compound, case, method, electronic DOS in a window of about ±0.2 eV centered on the Fermi energy [states/eV per atom], E_strain [meV atom⁻¹], 2D uniaxial stress σ (positive in tension) [N/m]
tungsten disulfide, "sheet, uniaxial strain εxx = +6%, x ∥ shortest lattice vector", PBEsol, 0.342, 32.02, 5.180